Calculated properties

Within r²SCAN+D3(BJ)-ATM, C2N4O4Se3 (space group C2/c) is found to have an E_f of 0.4 eV atom⁻¹. Within r²SCAN, Sn5SSe9 (space group P3m1) (remark: doubtful: it includes the strain energy of another functional's geometry) is found to have an E_f of -0.4 eV atom⁻¹. Ti2Fe3Al (space group P4/mmm) was studied in WC, where its E_f equals -0.5 eV atom⁻¹. Within PBEsol, KNa2P (space group Pmmn) is found to have an E_f of -0.3 eV atom⁻¹. Within rSCAN, WMn2In (space group P4/mmm) (remark: doubtful) is found to have an E_f of 0.1 eV atom⁻¹. PdCo2PtGe2 (space group P3m1) was studied in PBEsol, where its E_f equals -0.2 eV atom⁻¹. Within WC, MgTi3N (space group Pm-3m) is found to have an E_f of -0.8 eV atom⁻¹. RuRh8 (space group I4/mmm) was studied in MS2 (remark: doubtful: it includes the strain energy of another functional's geometry), where its E_f equals 0.0 eV atom⁻¹. Within BEEF-vdW, Cs3SbO4 (space group Imm2) is found to have an E_f of -1.6 eV atom⁻¹. Within r²SCAN, Ga2Al4Sb5As (space group Cm) is found to have an E_f of -0.3 eV atom⁻¹. Within PET-OMat-S (machine-learned potential), Fe6AlSi (space group P4/mmm) is found to have an E_f of -0.2 eV atom⁻¹. Within r²SCAN, NiAg7 (space group Fm-3m) is found to have an E_f of 0.1 eV atom⁻¹. CdZn7S6Se2 (space group P3m1) was studied in r²SCAN, where its E_f equals -0.9 eV atom⁻¹. Within rVV10, Ge8H26Al2N4 (space group P-1) is found to have an E_f of 0.0 eV atom⁻¹. Pb2OSe (space group P4/nmm) was studied in PBEsol, where its E_f equals -0.6 eV atom⁻¹. In2AlSb2As (space group Cm) was studied in r²SCAN, where its E_f equals -0.3 eV atom⁻¹. Within HSE06, Hf4GaC2Te (space group P-6m2) (remark: doubtful: it includes the strain energy of another functional's geometry) is found to have an E_f of -0.9 eV atom⁻¹. Within MS-PBEl, BaCuTeO6 (space group P-31m) (remark: doubtful: it includes the strain energy of another functional's geometry) is found to have an E_f of -1.0 eV atom⁻¹. NaTaF6 (space group R-3m) was studied in OFR2 (remark: doubtful: it includes the strain energy of another functional's geometry), where its E_f equals -3.0 eV atom⁻¹. Within LDA, SrCaTi2O6 (space group P4/mmm) (remark: doubtful: it includes the strain energy of another functional's geometry) is found to have an E_f of -3.7 eV atom⁻¹. SrVNiAs2 (space group I-4m2) was studied in LDA, where its E_f equals -0.7 eV atom⁻¹. Within PBEsol, AgRa2ReO6 (space group Fm-3m) is found to have an E_f of -2.0 eV atom⁻¹. Within optPBE-vdW, Ir2Pt2Cu3 (space group C2/m) (remark: doubtful: it includes the strain energy of another functional's geometry) is found to have an E_f of 0.0 eV atom⁻¹. C16H15 (space group P-1) was studied in SevenNet-l3i5+D3(BJ) (machine-learned potential), where its E_f equals -0.1 eV atom⁻¹. CuAu2Sn4 (space group C2/m) was studied in PBEsol, where its E_f equals -0.2 eV atom⁻¹. Rb4Mg2SnSi (space group Amm2) was studied in LAK, where its E_f equals -0.1 eV atom⁻¹. Co4InSn2Sb (space group I4/mmm) was studied in GAM, where its E_f equals 0.6 eV atom⁻¹. Within PBEsol, Mn5Co2Ni5 (space group C2/m) (remark: doubtful) is found to have an E_f of 0.0 eV atom⁻¹. Within PBEsol, ScPd2 (space group Fd-3m) (remark: doubtful: two programs disagree under PBEsol) is found to have an E_f of -0.7 eV atom⁻¹. Within PET-OMat-S (machine-learned potential), CeRuCo (space group Imma) is found to have an E_f of -0.3 eV atom⁻¹. Within TM, Cd6TiO8 (space group Fm-3m) is found to have an E_f of -1.5 eV atom⁻¹. Pt2P (space group P4/mmm) was studied in HSE06 (remark: doubtful: it includes the strain energy of another functional's geometry), where its E_f equals -0.3 eV atom⁻¹.